First-principles data

Calculations on BaLaGaO4 (I4mm) (-3% uniaxial strain along [001]) with HSE06@PBE yield a calculated E_gap of 4.93 eV.
With MACE-MPA-0 (machine-learned potential), we obtain for scandium gallium oxide (ScGaO3) (No. 161) a cell volume per atom of 11.0 A^3/atom.
With r2SCAN meta-GGA, we obtain for CuPt-ordered GaAlAs2 (R3m) (at 1 GPa) a calculated E_gap of 1.41 eV.
Calculations on C5Si4Sn (No. 160) with PET-OMat-S (machine-learned potential) (remark: without LO-TO splitting) yield a highest Γ-point phonon frequency of 911 1/cm.